At the HSE06 level, the point defect V<sub>N</sub><sup>0</sup> (site 2 of 2) in scandium hafnium zirconium nitride (Sc<sub>3</sub>Hf<sub>2</sub>ZrN<sub>6</sub>) [C2/m] (36-atom cell) shows a N(E) within ~0.4 eV of E<sub>F</sub> of 0.191 states/eV per atom.
According to HISS, the (11-20) surface of PdPt2NiGe2 [P3m1] (6.0 Å film) has a calculated energy gap of 0.00 eV.